First-principles data

orthorhombic InScMgS₄ (space group Imma, orthorhombic), Cr(Sc), substitution level 1/4
functional: PBEsol+SOC
total spin moment ms of the cell: 2.997 Bohr magnetons
max. atomic spin moment ms: 2.846 Bohr magnetons
largest magnitude of the atomic orbital moment μL: 0.026 Bohr magnetons

orthorhombic PtTaTe₅ (space group Cmcm, orthorhombic)
functional: r²SCAN+D3(BJ)
lattice parameter a: 3.743 angstrom
unit-cell parameter b: 13.51 angstrom
c lattice constant: 15.50 angstrom
density ρ: 8.593 g/cm3
average nearest-neighbor distance: 2.717 angstrom
average layer-to-layer distance: 6.753 angstrom

SrRuP2O8 (space group C2/m), Ge substituting for P, 1 in 6
functional: GGA-PBEsol
DOS near EF (about ±0.4 eV): 0.232 states/eV per atom
spin polarisation near the Fermi level: -50.05 %
total spin moment ms of the cell: 6.973 Bohr magnetons
max. atomic spin moment ms: 1.296 Bohr magnetons

Lu2NiGa (space group P4/mmm)
functional: r²SCAN
atomic volume: 19 Å3/atom